Computed values

When the Zn–Li complex (Zn_Si–Li_i) in diamond cubic silicon (space group No. 227) (charge -1, atom: Li with 1 Zn at 2.33 Å and 9 Si at 2.50 to 2.82 Å, part of the defect) is calculated with r2SCAN ΔSCF (remark: such values missed their lab check, which had only other elements; one k-point can split like atoms by about 0.3 eV), the core-level Li 1s binding-energy shift (relative to interstitial Li at charge +1) is -1.17 eV, the initial-state part of the Li 1s shift (relative to interstitial Li at charge +1) is -1.17 eV and the final-state (screening) part of the Li 1s shift (relative to interstitial Li at charge +1) is 0.00 eV.
We ran HSE06 ΔSCF on r2SCAN geometries on the Li–Sn complex (LiZn–SnZn) in wurtzite zinc oxide (charge +1, atom: Li with 4 O at 1.91 to 2.07 Å, part of the defect) (remark: such values missed their lab check, which had only other elements) and found that its core-level Li 1s binding-energy shift (relative to Li on Zn's site at charge -1) is 1.07 eV.
When Zr on Si's site next to interstitial Li in alpha-quartz SiO2 (space group P3221) (charge +1, atom: Li with 4 O at 1.97 to 1.99 Å and 1 Si at 2.59 Å, part of the defect) is calculated with r2SCAN ΔSCF (remark: such values missed their lab check, which had only other elements), the core-level Li 1s binding-energy shift (relative to interstitial Li at charge +1) is -0.29 eV, the initial-state part of the Li 1s shift (relative to interstitial Li at charge +1) is -0.24 eV and the final-state (screening) part of the Li 1s shift (relative to interstitial Li at charge +1) is -0.05 eV.
We ran PBEsol ΔSCF on r2SCAN geometries on the Li–Sn complex (LiZn–SnGa) in monoclinic IGZO (space group No. 10) (Ga and Zn ordered in rows, charge 0, atom: Li with 5 O at 1.92 to 2.47 Å, part of the defect) (remark: such values missed their lab check, which had only other elements) and found that its core-level Li 1s binding-energy shift (relative to Li on Zn's site at charge -1) is 0.49 eV.